## the gas-phase dissociation C2H5F → CH2FCH2 + H, parent molecule: fluoroethane
PBE0-D3(BJ)//ωB97X-D3(BJ) results
remark: not checked against measurements
D_0: 4.20 eV

## gas-phase dissociation MoO2(acac)2 → MoO2(acac) + acac, acac: acetylacetonato
ωB97M-V//ωB97X-D3(BJ) results
remark: not checked against measurements
D_0: 3.06 eV

## removal of one hydrogen atom from an isolated SiHClI molecule to leave SiClI
ωB97M-V//ωB97X-D3(BJ) results
remark: not checked against measurements
D_0: 1.93 eV

## the gas-phase dissociation AlH3(AsH3) → AlH2(AsH3) + H
r²SCAN-D4//ωB97X-D3(BJ) results
remark: not checked against measurements
D_0: 3.39 eV

## the gas-phase dissociation ZrCl3(Me-amd) → ZrCl2(Me-amd) + Cl, Me-amd: N,N'-dimethylacetamidinato
ωB97M-V//ωB97X-D3(BJ) results
remark: not checked against measurements
D_0: 4.74 eV

## the gas-phase dissociation TeHF → TeH + F
B2GP-PLYP-D3(BJ)//ωB97X-D3(BJ) results
remark: not checked against measurements
D_0: 3.31 eV

## gas-phase dissociation Si(NH2)(OMe)2 → Si(NH2)(OMe) + OCH3
CCSD(T)//ωB97X-D3(BJ) results
remark: not checked against measurements
D_0: 2.81 eV

## removal of one hydrogen atom from an isolated CH2Cl2 molecule to leave CHCl2
PBE0-D3(BJ)//ωB97X-D3(BJ) results
remark: not checked against measurements
D_0: 3.87 eV

## gas-phase dissociation Cu(NEt2) → Cu + NEt2
PBE0-D3(BJ)//ωB97X-D3(BJ) results
remark: not checked against measurements
D_0: 1.80 eV

## gas-phase dissociation SiMe(NHMe) → Si(NHMe) + CH3
B2GP-PLYP-D3(BJ)//ωB97X-D3(BJ) results
remark: not checked against measurements
D_0: 3.03 eV

## gas-phase dissociation PH(tBu) → P(tBu) + H
B2GP-PLYP-D3(BJ)//ωB97X-D3(BJ) results
remark: not checked against measurements
D_0: 3.15 eV

## reaction Ti(OH)4(g) → Ti(OH)3(g) + OH(g)
ωB97M-V//ωB97X-D3(BJ) results
remark: not checked against measurements
D_0: 4.35 eV

## removal of one oxygen atom from an isolated WO2H2 molecule to leave W(O)H2
PBE0-D3(BJ)//ωB97X-D3(BJ) results
remark: not checked against measurements
D_0: 7.29 eV

## the gas-phase dissociation TiCl2(NH2)2 → TiCl2(NH2) + NH2
B2GP-PLYP-D3(BJ)//ωB97X-D3(BJ) results
remark: not checked against measurements
D_0: 3.54 eV

## gas-phase dissociation GeMe3(acac) → GeMe3 + acac, acac: acetylacetonato
ωB97M-V//ωB97X-D3(BJ) results
remark: not checked against measurements
D_0: 3.36 eV

## removal of one fluorine atom from an isolated CH2F2 molecule to leave CH2F
CCSD(T)//ωB97X-D3(BJ) results
remark: not checked against measurements
D_0: 5.08 eV

## reaction Ge(OH)(g) → Ge(g) + OH(g)
ωB97M-V//ωB97X-D3(BJ) results
remark: not checked against measurements; an atom's spin-orbit lowering may be too small
D_0: 4.21 eV

## removal of one iodine atom from an isolated BFI2 molecule to leave BFI
r²SCAN-D4//ωB97X-D3(BJ) results
remark: not checked against measurements
D_0: 3.29 eV

## gas-phase dissociation nPrSH → CH2CH2SH + CH3, parent molecule: 1-propanethiol
ωB97M-V//ωB97X-D3(BJ) results
remark: not checked against measurements
D_0: 3.77 eV

## reaction Se(NH2)2(g) → Se(NH2)(g) + NH2(g)
ωB97M-V//ωB97X-D3(BJ) results
remark: not checked against measurements
D_0: 2.29 eV

## the gas-phase dissociation MeCN → CMe + N, parent molecule: acetonitrile
ωB97M-V//ωB97X-D3(BJ) results
remark: not checked against measurements
D_0: 9.21 eV

## gas-phase dissociation ZnMe(NC4H8) → ZnMe + NC4H8, ligand: pyrrolidino
B2GP-PLYP-D3(BJ)//ωB97X-D3(BJ) results
remark: not checked against measurements
D_0: 2.96 eV

## gas-phase dissociation Pt(CO)2(SMe2) → Pt(CO)2 + Me2S
r²SCAN-D4//ωB97X-D3(BJ) results
remark: not checked against measurements
D_0: 0.91 eV

## gas-phase dissociation GaMe3(SMe2) → GaMe2(SMe2) + CH3
r²SCAN-D4//ωB97X-D3(BJ) results
remark: not checked against measurements
D_0: 2.98 eV